DFT results

r²SCAN+U predicts that Cu₂BaO₄ (Pnma) has a formation energy of -1.39 eV per atom.